rhombohedral Pt4SiP7 (R3, no. 146) | DFT (r2SCAN) | magnetic moment per atom 0.00 Bohr magnetons per atom
tetragonal thorium rhodium phosphide (ThRhP) (I4_1md, no. 109) | DFT (r2SCAN) | magnetic moment per atom 0.00 Bohr magnetons per atom
tetragonal magnesium zirconium arsenide (MgZrAs2) (I4_1/amd, no. 141) | DFT (r2SCAN) | magnetic moment per atom 0.00 Bohr magnetons per atom
Te2O3F2 (P-1) | r²SCAN+rVV10 | magnetic moment per atom 0.00 Bohr magnetons per atom
orthorhombic magnesium osmium boride (MgOs3B4) (Cmcm, no. 63) | DFT (r2SCAN) | magnetic moment per atom 0.00 Bohr magnetons per atom
orthorhombic potassium zirconium niobium telluride (K2Zr11NbTe8) (Cmmm, no. 65) | DFT (r2SCAN) | magnetic moment per atom 0.00 Bohr magnetons per atom
orthorhombic ScOCl (Pmmn, no. 59) | DFT (r2SCAN) | magnetic moment per atom 0.00 Bohr magnetons per atom
tetragonal zinc selenide (ZnSe) (P4/nmm, no. 129) | r²SCAN+rVV10 | magnetic moment per atom 0.00 Bohr magnetons per atom
rhombohedral Sc2SiI2 (R-3m, no. 166) | r²SCAN+rVV10 | magnetic moment per atom 0.00 Bohr magnetons per atom
CsBaBr3 (Pnma) | r²SCAN+rVV10 | magnetic moment per atom 0.00 Bohr magnetons per atom
alpha-ZrNCl (Pmmn, no. 59) | vdW-DF3-opt2 | magnetic moment per atom 0.00 Bohr magnetons per atom
EuZnAsF (R-3m) | DFT (r2SCAN) | magnetic moment per atom 1.75 Bohr magnetons per atom